- aqueous-phase [Ce(C₄H₄O₅)(H₂O)₆]+, tricapped trigonal prismatic, doublet, ligand bound by 1 alcohol OH and 2 carboxyl O, protonated at coordinated alcohol O; ligand, in any protonation state: L-malate: ωB97M-V/SMD//B3LYP-D4 with no outer waters IAO charge on Ce 1.41 e, intrinsic atomic orbital charge on the L-malate ligand -1.30 e, average IAO charge per water ligand 0.15 e, IAO charge on the most positive H 0.427 e, Ce spin population 1.01
- aqueous [Ce(C2O4)2(H2O)5], capped square antiprismatic, singlet, ligand bound by 4 carboxyl O; ligand, in any protonation state: oxalate: ωB97M-V/SMD//B3LYP-D4 with no outer waters IAO charge on Ce 1.39 e, mean intrinsic atomic orbital charge per oxalate ligand -1.18 e, average IAO charge per water ligand 0.19 e, IAO charge on the most positive H 0.433 e